Task: estimate the r2SCAN result for orthorhombic La₂AgSn₃ in Fmmm.
Answer: mean Bader basin volume (La) 25.5 Å³, mean Bader basin volume (Ag) 25.3 Å³ and mean Bader basin volume (Sn) 31.6 Å³

Task: estimate the r2SCAN result for orthorhombic KLiGeO₃ in Cmcm.
Answer: distance to the next valence band 0.00 eV